DFT results

Cu (copper) (space group Fm-3m, #225), cleavage fracture on a (100) plane decorated with Sn_Cu substitutional defects, 3.92 Sn per nm² or 1 per 4 primitive cells of the plane, neutral cell, cut between atomic planes 1.79 Å apart by PBEsol on rescaled r2SCAN geometries (remark: the same calculation in r2SCAN missed its lab check) => change in relaxed cleavage energy per tin atom (energy of segregation from the crystal to the cleaved surface, negative means embrittlement) -1.43 eV, relative change in relaxed cleavage energy compared with the pristine crystal -24.8 %